Calculated properties

| compound | space group | case | method | remark | result |
|---|---|---|---|---|---|
| Sc₄PAsBi₂ | P2/m | neutral Bi vacancy (V_Bi) (site 2 of 2), 32-atom host supercell | DFT (r2SCAN) | - | N(E) within ~0.4 eV of EF 0.363 states/eV per atom |
| In₄GeS₃ | Pmmn | Au on the Ge site (Au_Ge), 1 of 4 replaced | DFT-PBEsol | - | N(E) within ~0.4 eV of EF 0.196 states/eV per atom |
| NbPt₃ | I4/mmm | neutral Nb vacancy (V_Nb), 36-atom host supercell | hybrid DFT (HSE06) | - | N(E) within ~0.4 eV of EF 0.412 states/eV per atom |
| Ca₂Zn₃In | Cm | Hg on the In site (Hg_In), 1 of 4 replaced | DFT (LDA) | - | N(E) within ~0.4 eV of EF 0.513 states/eV per atom |
| Nb₂Mo₂S₇Se | Pm | - | BEEF-vdW | - | N(E) within ~0.4 eV of EF 0.534 states/eV per atom |
| Zr₅Si₄ | P6₃/mcm | neutral Si vacancy (V_Si) (8-fold site), 36-atom host supercell | DFT (LDA) | - | N(E) within ~0.4 eV of EF 0.562 states/eV per atom |
| Ca5GaGe2 | I4/mcm | - | r2SCAN+SOC | doubtful: the average over energy may be far from the value at the Fermi level itself, and can even change the other way | N(E) within ~0.4 eV of EF 0.596 states/eV per atom |
| Y₂Co₁₂P₇ | P6̄ | Sc on the Y site (Sc_Y) (15-fold site), 1 of 4 replaced | DFT (r2SCAN) | - | N(E) within ~0.4 eV of EF 0.435 states/eV per atom; spin polarisation of the electronic states near the Fermi level 11.28 %; largest atomic spin magnetic moment 1.442 μ_B |